Computed values

[transition-state theory on RPBE//r2SCAN+rVV10] hydroxylated wurtzite ZnO(0001) (5.6 bridging OH nm⁻²), reaction O-In(NMe2)2* + H2O → O-In(NMe2)(OH)* + HNMe2 (co-reactant's ligand exchange; following O-H* + In(NMe2)3 → O-In(NMe2)2* + HNMe2; the grafted In is bonded to one O and one OH of the surface), 1.08 nm² supercell (remark: r2SCAN+rVV10 missed its lab check on barriers; a barrierless path may exist; the polar slab has an unscreened field; the products lie above the transition state; the reference surface relaxed to a lower form; this method's largest rise lies between other states): lg(k/s⁻¹), intermediate → TS, at 100 °C = 11.6, lg(k/s⁻¹), intermediate → TS, at 200 °C = 11.9, lg(k/s⁻¹), intermediate → TS, at 300 °C = 12.2
[harmonic transition-state theory on optB88-vdW//rev-vdW-DF2] the reaction AlI3* → AlI2* + I* on Al-terminated Al3Ti(110) precovered with 17.1 Al per nm², 1.4 nm² cell (remark: the same calculation in rev-vdW-DF2 missed its lab check on clean surfaces' barriers; the surface itself rearranges; may be too fast, as any rise to the separated fragments isn't counted): log10 k_fwd (s⁻¹) at 200 °C = 11.6, log10 k_fwd (s⁻¹) at 300 °C = 11.7, log10 k_fwd (s⁻¹) at 400 °C = 11.9
[DFT-r2SCAN] substitutional zirconium (Zr_Al) near the interface in an amorphous ZrO₂-on-Al₂O₃ stack, both layers amorphous, site in the amorphous Al₂O₃ film, 1.0 Å off interface 1, CN = 5 (O) (remark: one site in one model; the glass itself may hold the carrier; not converged with the cell's size; the same calculation in HSE06 missed its lab check): thermodynamic transition level ε(+1/-1) relative to the valence band maximum of amorphous ZrO₂ = 3.83 eV
[B3LYP-D4/C-PCM] TS for Mo-O bond rupture in MoO₂(OH)-OMoO₂OH (cluster model of MoO₃) by aqueous OH⁻, no further explicit waters, etchant at 1 mol/L, hydrolysis; at this point: Mo-O breaks: Mo–O distance to the leaving group = 2.858 angstrom, imaginary frequency magnitude = 66 cm-1
[RPBE at r2SCAN's lattice] cubic BN, H at an interstitial site paired with B-site C, charge -2, C1 but nearly Cs symmetry, local vibrational mode: the 3rd highest of 3, a bend or wag of H across its bond to C: harmonic vibrational wavenumber = 1403 cm-1
[rev-vdW-DF2] Sn incorporated at one Ru lattice site in the surface plane of RuAl(110) with mixed Al–Ru termination: Sn height above the topmost atoms of the clean surface = 0.69 angstrom, off-center displacement of Sn = 0.71 angstrom, shortest Sn–Al distance = 2.82 angstrom, shortest Sn–Ru distance = 2.93 angstrom, atoms-in-molecules (AIM) charge of tin = -0.28 e, maximum relaxation distance of any host atom = 0.19 angstrom
[optB88-vdW//rev-vdW-DF2] SiH₃CH₃/PtSi(011) (b < a < c setting, Si-terminated) with 17.7 Pt/nm² preadsorbed, supercell area of 1.58 nm² (remark: the same calculation in rev-vdW-DF2 missed its lab check on clean surfaces; an adsorbed state may be short-lived; it may split as it lands): Ead (negative = bound) = -0.47 eV, change in adsorption energy relative to the clean surface (positive = weaker binding) = -0.09 eV
[ωB97X-D3(BJ)] gas-phase oxidative addition NbHCp2 + H2O → NbH2Cp2(OH): O–H distance in the product (broken bond) = 2.36 angstrom, Mayer bond order of the broken O-H bond in the product = 0.00, Nb-O distance in the product (new bond) = 2.04 angstrom, Mayer bond index for the Nb-O bond formed in the product = 0.93, Nb-H distance in the product (new bond) = 1.74 angstrom, Mayer bond index for the Nb-H bond formed in the product = 0.88
[LAK ΔSCF on r2SCAN geometries] amorphous oxide with a metal composition of In:Ga:Zn = 2:1:3, Zn atom (with a share of the trapped electrons; neighbours O at 1.98, 2.02 and 2.11 Å; nearest metal In at 2.62 Å; 1.27 Å from the defect) at an O vacancy (charge 0; the missing O was bonded to 2 In and 1 Zn; nearest metals Zn at 1.3 Å, In at 2.1 Å, In at 2.2 Å, Ga at 2.9 Å and Ga at 3.0 Å) (remark: not checked against measurements; a learned potential made the glass): Zn 2p binding energy relative to the average for zinc in the defect-free film = 0.08 eV
[r2SCAN+rVV10//rev-vdW-DF2] HI* → H* + I* on mixed Ni/Si-terminated NiSi(111), I-precovered at 6.0 per nm², supercell area of 1.16 nm² (remark: not checked against measurements; an adsorbed state may be short-lived; the surface itself rearranges; the layer rearranges into a higher form than its reference, and a lower one may exist): reaction energy for separately adsorbed reactants and products = -0.45 eV
[DFT-HSE06] V_O with added N near the a-HfO₂/a-Al₂O₃ interface, distance from interface 1 into the amorphous Al₂O₃: 0.1 Å (remark: one site in one model): net spin polarization N↑ − N↓ in charge state +3 = 0.00 Bohr magnetons, shortest bond length of the N atom, to O, charge state +3 = 1.436 angstrom, intrinsic atomic orbital (IAO) partial charge of N in charge state +3 = -0.16 e
[r2SCAN+rVV10] Ru(0001) with 0.25 ML of O in hcp hollows, (2×2), band of the rock of CH3 bonded to N (mixed with the antisymmetric N-C stretch of CH3 bonded to N; the 3rd highest in wavenumber of 3 such; one mode per cell) at the reacting site after the step Hf(NMe2)4 → Hf(NMe2)3* + NMe2*, 1.0 nm² surface cell (remark: such values missed their lab check in r2SCAN+rVV10; the product may have lower forms): ω_harm = 1036 cm-1, vibrational wavenumber in the harmonic approximation with hydrogen exchanged for deuterium = 803 cm-1
[DFT-r2SCAN] amorphous InGaZnO4 of low density (4.75 g/cm³), O atom (bonded to 1 In and 2 Ga; 3.92 Å from the defect) at an O vacancy with one H 3.0 Å away (charge -1; as H on metal; the missing O was bonded to 2 In and 1 Zn; the metals nearest to the vacant site are In at 1.4 Å, In at 2.4 Å, Zn at 2.6 Å, Ga at 3.1 Å and In at 3.7 Å) (remark: not checked against measurements; a learned potential made the glass; metals trap two of the electrons, and in HSE06 such forms are almost never as stable as charge +1; without the cell's charged background, about 0.2 eV higher per unit of positive charge; with the core hole its sign may differ): O 1s binding energy shift without final-state effects, relative to the O average in the defect-free film = -0.27 eV, initial-state O 1s core-level binding energy shift relative to the same atom in the defect-free structure = -0.36 eV
[r2SCAN on HSE06 geometries] alpha-Al₂O₃, Al-site Zn paired with O-site N, charge +1, spin 1/2, about C1 symmetry, nucleus: O with 1 N at 1.42 Å, 1 Zn at 1.97 Å and 2 Al at 1.99 to 2.16 Å, 1.42 Å from the atom with the most spin (remark: this charge is never the stable one; in a test radical the isotropic part was over 25% off the all-electron value): isotropic ¹⁷O HFCC = -23.5 MHz, axial component of the ¹⁷O hyperfine tensor, (A∥ − A_iso)/2 = -22.4 MHz
[r2SCAN+rVV10] acetylacetone (enol) adsorbed on a free monolayer of MoSe2, not dissociated, surface concentration 0.66E14 cm-2: surface distortion energy = 0.00 eV, ΔE_def of the adsorbate = 0.00 eV, adsorbate-slab interaction energy, excluding deformation energies = -0.53 eV, E_ads,nl (nonlocal dispersion part of the adsorption energy) = -0.37 eV
[r2SCAN+rVV10] Ir(111) with no preadsorbed species, band of the C-H stretch of CH3 bonded to N (the lower in wavenumber of 2 such; 2 modes per cell) at the reacting site before the step SiMe3* → SiMe2* + Me* (earlier: SiMe3(NMe2) dissociates at its bond to NMe2), 1.0 nm² surface cell (remark: such values missed their lab check in r2SCAN+rVV10): lowest harmonic normal-mode frequency within the band = 2832 cm-1, harmonic wavenumber of the highest mode in the band = 2853 cm-1
[PBEsol on HSE06 geometries] zinc-blende InP, P vacancy defect paired with P-site Se, charge +1, spin 1/2, about C1 symmetry, nucleus: In with 2 P at 2.62 to 2.70 Å, 1 Se at 3.10 Å and 2 In at 3.14 to 3.29 Å, 3.14 Å from the atom with the most spin (remark: this charge is never the stable one): N↑ − N↓ in the atom's Voronoi cell = 0.127 electrons
[CCSD(T)//ωB97X-D3(BJ)] gas-phase dissociative ionization e⁻ + PMe2Ph → PMePh⁺ + CH3 + 2 e⁻ (remark: not checked against measurements): thermochemical reaction threshold ΔE(0 K) = 10.18 eV
[transition-state theory on HSE06-D3(BJ)//r2SCAN+rVV10 with a CCSD(T) cluster correction] α-cristobalite SiO₂ cut along the (101) plane and hydroxylated to 4.9 Q³ Si–OH groups per nm², etch step (*NH)(*O)2SiF + HF(g) + NH3(g) → (*NH)(*O)SiF2 + *OH + NH3(g) (HF breaking the Si-O back bond, with NH3 as the proton's relay; NH in place of one of the site's O neighbours), cell area 1.63 nm² (remark: r2SCAN+rVV10 missed its lab check on barriers; a barrierless path may exist; a proton is already shared or passed in the adsorbed state; the products lie above the transition state; the saddle may be that of another motion): log10 of the elementary-step rate constant in s⁻¹ from the adsorbed state at T = 25 °C = -5.4, log10 of the elementary-step rate constant in s⁻¹ from the adsorbed state at T = 250 °C = 2.8, log10 of the elementary-step rate constant in s⁻¹ from the adsorbed state at T = 600 °C = 7.2
[rev-vdW-DF2] reaction 1/2 [CoCl2]2(g) + 1/2 Si2H6(g) → Co(s) + SiCl2(g) + 3/2 H2(g) (remark: this method missed its lab check, putting depositions too far uphill): reaction energy (electronic) = -0.97 eV, Gibbs reaction energy at 200 °C, all gases at 1 bar each = -1.82 eV, Gibbs reaction energy at 300 °C, all gases at 1 bar each = -1.97 eV, Gibbs reaction energy at 400 °C, all gases at 1 bar each = -2.13 eV
[DFT-r2SCAN] TiB2 (space group P6/mmm), cleavage on the (10-10) plane, AlB2-type structure, cut between atomic planes 0.87 Å apart, with B outermost on one side and Ti on the other (remark: r2SCAN probably overstates the clean faces' magnetism): decohesion stress at 1.05 Å opening without atomic relaxation = 48.8 GPa, decohesion stress at 1.4 Å opening without atomic relaxation = 30.8 GPa, decohesion stress at 1.9 Å opening without atomic relaxation = 19.4 GPa, decohesion stress at 2.6 Å opening without atomic relaxation = 11.1 GPa, decohesion stress at 3.6 Å opening without atomic relaxation = 4.18 GPa
[optB88-vdW//rev-vdW-DF2] reaction Al(hfac)(CH3)2* → Al(hfac)(CH3)* + CH3* on Rh(100), hfac: hexafluoroacetylacetonate (remark: the same calculation in rev-vdW-DF2 missed its lab check): activation energy from the adsorbed reactant = 0.05 eV, energy of the activated complex relative to the reactant in the gas phase = -2.62 eV
[r2SCAN-D4/SMD//B3LYP-D4 with no outer waters] the aqueous equilibrium [Zr(OH)2(H2O)6]²⁺ + C4H6O5 ⇌ [Zr(C4H4O5)(H2O)5]²⁺ + 3 H2O, ligand, in any protonation state: L-malate (remark: not checked against measurements, and ωB97M-V/SMD's mean absolute error on binding constants is 9.3 log units): log_10 K (25 °C) = 7.4
[LAK on r2SCAN geometries] amorphous oxide with a metal composition of In:Ga:Zn = 1:2:1, O atom (bonded to 2 Ga and 1 Zn; 3.94 Å from the defect) at an O vacancy holding two H (charge +2; as one H on metal and a hydroxyl; the missing O was bonded to 2 Ga and 1 Zn; nearest metals Ga at 1.6 Å, Zn at 2.7 Å, Ga at 2.8 Å, Ga at 2.8 Å and Ga at 3.1 Å) (remark: such values missed their lab check; a learned potential made the glass): ¹⁷O quadrupole coupling constant (C_Q) = 4.03 MHz
[DD-PBE0 on HSE06 geometries] tetragonal GeO₂, Ge-site Co, charge 0, spin 1/2, about D2h symmetry: spin population summed over all Co atoms = 1.00 electrons, spin population summed over all Ge atoms = 0.00 electrons, spin population summed over all O atoms = 0.00 electrons
[r2SCAN+rVV10//rev-vdW-DF2] HI adsorbate on D0₂₃-type ZrAl₃(110), Al termination (remark: the same calculation in rev-vdW-DF2 missed its lab check on binding energies; some starts fell apart, so it may be short-lived): free energy of adsorption with harmonic vibrational contributions at 200 °C and 10 Pa = 0.67 eV, free energy of adsorption with harmonic vibrational contributions at 300 °C and 10 Pa = 0.89 eV, free energy of adsorption with harmonic vibrational contributions at 400 °C and 10 Pa = 1.10 eV
[DFT-HSE06] N_2O≡Si• dangling bond with added S, near the Si₄O₅N₂/Si(001) interface, distance from interface 1 into the amorphous Si₄O₅N₂: 1.9 Å (remark: one site in one model; a lower structure may be missing; this method missed its lab check): (0/-1) charge transition level above the Si VBM = 0.46 eV
[rev-vdW-DF2] Ru single adatom on graphene, 1.5% biaxial stretch (remark: the same calculation in r2SCAN+rVV10 missed its lab check on barriers): lowest hopping diffusion barrier = 0.673 eV
[r2SCAN+rVV10] a-SiCN:H (21 at.% H, Si₄₆N₃₂C₂₆H₂₈), reaction Si-N + H2 → Si-H + H-N of one molecule with one Si-N bond, at one 1.74 Å bond picked as typical, with the attacked Si bonded to 2 N and 2 C, and the leaving N to 3 Si at angles of 90° and 129° to the bond, before the molecule comes (remark: the glass is a bond-switching model): Bader charge on Si at the site of attack = 2.96 e, atoms-in-molecules (AIM) net charge of the leaving nitrogen = -2.32 e
[DD-RSH-CAM] rhombohedral YOF, Y-site vanadium (remark: this method missed its lab check on levels): 300 K emission peak width (FWHM) for capture of a CBM electron by the +1 charge state = 0.95 eV
[r2SCAN+rVV10] bare monoclinic WO3(001), etch step *W + *OH + HCl(g) → *W-Cl + H2O(g) (HCl turning OH into H2O; once the site has reacted with 1 HCl), 1.08 nm² cell (remark: not checked against measurements; other bonds change too): reaction energy from the separated reactants to the separated products, at the best site found = 0.28 eV
[PBEsol on HSE06 geometries] HfZrO₄ (space group Pc), H at an interstitial site paired with Hf-site Al, polar orthorhombic phase, Hf and Zr in alternate (001) planes, charge +1, spin 1/2, about C1 symmetry, nucleus: O with 1 Hf at 2.13 Å, 1 Al at 2.14 Å and 1 Zr at 2.28 Å, with the most spin (remark: a lower, rearranged state exists): isotropic ¹⁷O HFCC = -24.7 MHz, axial component of the ¹⁷O hyperfine tensor, (A∥ − A_iso)/2 = -85.5 MHz, ¹⁷O quadrupolar coupling constant CQ = -8.50 MHz, N↑ − N↓ in the atom's Voronoi cell = 0.570 electrons